DFT results

SCAN run on GeH2HgO4 (Pmc21), on the lattice of H2HgSiO4 (remark: doubtful: a control may not isolate what it is meant to, or may not be quite as described) finished: calculated smallest direct gap = 0.872 eV